Calculated properties

Q: What does HSE06 + transition-state theory with a kT/h prefactor give for a regular Si-O bond near the interface of HfO2/SiO2 on Si0.75Ge0.25(001) strained to Si (0.5 Å into the amorphous SiO2 from interface 1, the upper (001) face of Si0.75Ge0.25 against SiO2, total charge 0, reaction: Si-O + H2 → Si-H + H-O) (remark: one path at one site in one model; may include a change elsewhere in the stack; the reactants have a lower arrangement; not checked against measurements)?
A: The base-10 logarithm of the zero-point-corrected forward rate in s⁻¹ at 125 °C is -11.4 and the base-10 logarithm of the zero-point-corrected forward rate in s⁻¹ at 400 °C is -1.2.